First-principles data

compound	symmetry	system	theory	remark	result
CHfN2Ti2(110) surface	I4/mmm	6.6 Å thick	revPBE	-	theoretical band gap 0.00 eV
Al2GaInSe4	-	2D slab	PBE+D3(BJ)	doubtful	electron affinity 3.90 eV